First-principles data

formula & method & remark & ΔE$_{seg}$ (reference: same defect in bulk NiAl, negative = segregation favored) [eV] \\
\hline
Ni_i diffusion along the Σ3 (112)[1$\bar{1}$0] symmetric tilt boundary in NiAl (CsCl type) & DFT (PBEsol) & not checked against measurements & -1.17 \\